Calculations on Ce on Ga's site in zinc-blende GaP [F-43m] with r2SCAN yield a unpaired electrons (charge +1) of 0.0, a unpaired electrons (charge 0) of 1 and a local moment on the Ce atom (charge 0, in its PAW sphere) of 0.95 μB.